Calculations on the capture of a free electron by vapor-phase IrCl(CO)2 with dissociation to IrCl(CO)⁻ + CO with ωB97M-V//ωB97X-D3(BJ) (remark: not checked against measurements) yield a 0 K thermochemical limit for the reaction of -0.90 eV.